Calculated properties

Q: What does HSE06 on r²SCAN geometries give for an In atom (neighbours O at 2.14, 2.15, 2.18, 2.23, 2.23 and 2.37 Å; nearest metal Zn at 3.02 Å; 4.8 Å from the defect) at an O vacancy with one H 2.8 Å away (charge 0; as H on metal; the missing O was bonded to 2 In and 1 Ga; the metals nearest to the vacant site are Ga at 1.8 Å, Ga at 2.3 Å, In at 2.4 Å, Zn at 2.5 Å and In at 2.9 Å) in amorphous 4:2:3 indium-gallium-zinc oxide (remark: not checked against measurements; a learned potential made the glass; it may ionize in a larger cell; this method's Ga and In couplings were 30 to 70% too small in two measured radicals; the isotropic part lacks core polarization; this form is never the stable one in HSE06)?
A: The isotropic ¹¹⁵In HFCC is 91.0 MHz, the smallest-magnitude eigenvalue of the In-115 hyperfine matrix is 89.0 MHz, the intermediate-magnitude principal value of the ¹¹⁵In hyperfine tensor is 89.0 MHz and the ¹¹⁵In HFCC (largest-magnitude principal component) is 96.0 MHz.